Task: estimate the rev-vdW-DF2 result for a Bi-on-Sn substitution (BiSn) in SnGeSeTe in Pmn2_1 (25% Bi-doped, at a (010) biaxial strain of -3% (ordered structure's axes)).
Answer: computed gap between filled and empty levels 0.000 eV